{"formula": "HgTiAs2O8", "sg": "C2/m", "xc": "r2SCAN", "m_h* along b [m_0]": 1.6, "[101] hole mass [m_0]": 1.9, "m*_h (9° off [10−1]) [m_0]": 5.6}
{"formula": "ordered RaSe0.25S0.75", "sg": "Cmmm", "xc": "r2SCAN+rVV10", "hole effective mass along a [m_0]": 1.0, "hole mass parallel to the c-axis [m_0]": 1.0, "m_h* along b [m_0]": 1.2}
{"formula": "C4H14Cl4N2Sn", "sg": "P21/c", "xc": "r2SCAN+rVV10", "m_h* along b [m_0]": 31}
{"formula": "Cu3Te2O6I2", "sg": "C2/m", "xc": "r2SCAN+rVV10", "m_h* along b [m_0]": 1.4, "hole band mass in a direction inclined at 6° to [100] [m_0]": 3.3, "hole eff. mass (6° from ab-plane normal) [m_0]": 12}
{"formula": "ErSeO3Cl", "sg": "Pnma", "xc": "r2SCAN", "hole effective mass along a [m_0]": 2.5, "hole mass parallel to the c-axis [m_0]": 3.5, "m_h* along b [m_0]": 8.1}
{"formula": "BaV3B4O12", "sg": "P1", "xc": "r2SCAN+U", "m*_h (10° off [10−1]) [m_0]": 6.9, "hole mass 7° off the (010) normal [m_0]": 16, "m*_h (13° off [101]) [m_0]": 27}
{"formula": "LuS2H", "sg": "Cmc21", "xc": "r2SCAN+rVV10", "hole effective mass along a [m_0]": 0.34, "hole mass parallel to the c-axis [m_0]": 0.91, "m_h* along b [m_0]": 3.2}
{"formula": "CaO2Cl2", "sg": "C2/m", "xc": "r2SCAN+rVV10", "m_h* along b [m_0]": 19}
{"formula": "PdAcNaO3", "sg": "Immm", "xc": "r2SCAN", "m_h* along b [m_0]": 0.49, "hole effective mass along a [m_0]": 2.8, "hole mass parallel to the c-axis [m_0]": 30}
{"formula": "Hg3Cs4Cl10", "sg": "I4/mmm", "xc": "r2SCAN+rVV10", "valence-band hole effective mass within the ab plane [m_0]": 0.49}
{"formula": "KCu2RuBr8", "sg": "P-1", "xc": "r2SCAN+rVV10", "effective hole mass along a direction tilted 2° from the c axis [m_0]": 1.2, "hole effective mass at 8° from the normal to the bc plane [m_0]": 4.0, "hole mass 5° off the (010) normal [m_0]": 19}
{"formula": "Cu2MgCr4S8", "sg": "R-3m", "xc": "r2SCAN", "valence-band hole effective mass within the ab plane [m_0]": 3.3, "hole mass parallel to the c-axis [m_0]": 1.7}
{"formula": "IrFrF6", "sg": "C2/m", "xc": "r2SCAN", "effective hole mass along a direction tilted 14° from the c axis [m_0]": 13, "m_h* along b [m_0]": 17}
{"formula": "LiAgPuS3", "sg": "P21/m", "xc": "r2SCAN", "hole effective mass along a [m_0]": 1.1, "m_h* along b [m_0]": 2.6, "out-of-plane hole effective mass (⊥ ab) [m_0]": 28}
{"formula": "PdRbCsBr4", "sg": "Pmmm", "xc": "r2SCAN+rVV10", "hole effective mass along a [m_0]": 3.2, "m_h* along b [m_0]": 9.2, "hole mass parallel to the c-axis [m_0]": 20}
{"formula": "Os2NaRb3O8", "sg": "P-3m1", "xc": "r2SCAN", "valence-band hole effective mass within the ab plane [m_0]": 12, "hole mass parallel to the c-axis [m_0]": 31}
{"formula": "URb2Sb2Se6", "sg": "C2/m", "xc": "r2SCAN+rVV10", "m_h* along b [m_0]": 3.8, "hole band mass in a direction inclined at 7° to [100] [m_0]": 7.9}
{"formula": "ZnRbSbCl6", "sg": "P312", "xc": "r2SCAN+rVV10", "valence-band hole effective mass within the ab plane [m_0]": 21, "hole mass parallel to the c-axis [m_0]": 24}
{"formula": "Fr2Tl3F5", "sg": "C2/m", "xc": "r2SCAN", "hole effective mass at 15° from the normal to the bc plane [m_0]": 1.6, "m_h* along b [m_0]": 1.7, "effective hole mass along a direction tilted 15° from the c axis [m_0]": 12}
{"formula": "strontium tellurate", "sg": "P2/c", "xc": "r2SCAN", "m*_h (17° off [101]) [m_0]": 1.4, "m*_h (19° off [10−1]) [m_0]": 5.5, "m_h* along b [m_0]": 8.0}
{"formula": "BiTlSeS", "sg": "R3m", "xc": "r2SCAN+rVV10", "valence-band hole effective mass within the ab plane [m_0]": 0.20, "hole mass parallel to the c-axis [m_0]": 0.26}
{"formula": "NiMgK2F6", "sg": "P4/mmm", "xc": "r2SCAN+U", "valence-band hole effective mass within the ab plane [m_0]": 12}
{"formula": "CeLiKS3", "sg": "P21/m", "xc": "r2SCAN+rVV10", "m_h* along b [m_0]": 4.2, "hole effective mass at 2° from the normal to the bc plane [m_0]": 6.6, "effective hole mass along a direction tilted 2° from the c axis [m_0]": 14}
{"formula": "Np2MgCa3N6", "sg": "C2/m", "xc": "r2SCAN", "m_h* along b [m_0]": 1.7, "hole mass parallel to the c-axis [m_0]": 13}